First-principles data

mullite-type Bi2Ga4O9 by r²SCAN => formation energy -1.8 eV per atom
Ti6PdHg [Pm-3, no. 200] by r²SCAN => formation energy -0.2 eV per atom
Na2Sc2Sb2O [I4/mmm, no. 139] by r²SCAN => formation energy -1.5 eV per atom
Ca3MgO4 [R-3m, no. 166] by r²SCAN => formation energy -3.1 eV per atom
K3SbS3 [P213] by r2SCAN+rVV10 => formation energy -1.2 eV per atom
LaCo2GeN [Cmcm, no. 63] by r²SCAN => formation energy -0.6 eV per atom
CoPb2 [I4/mcm], no spin by r²SCAN => formation energy 0.4 eV per atom
Hf2NbAl [Fm-3m, no. 225] by r²SCAN => formation energy -0.2 eV per atom
Lu2BeSi [P21/m, no. 11], no spin by r²SCAN => formation energy -0.5 eV per atom
GeSi7 [P1, no. 1] by r²SCAN => formation energy 0.0 eV per atom
CdGa2SiAs4 [I-42m, no. 121] by r²SCAN => formation energy -0.3 eV per atom
Ti4N [Cmmm] by r²SCAN => formation energy -0.8 eV per atom
Na2P2S6 [P21/m] by r²SCAN => formation energy -0.7 eV per atom
Cd2Ge2As3N [C2] by r²SCAN => formation energy 0.0 eV per atom
TaCuAl [Amm2] by r²SCAN => formation energy -0.3 eV per atom
Rb3Ag3Sb2 [R-3m] by r2SCAN+rVV10 => formation energy -0.4 eV per atom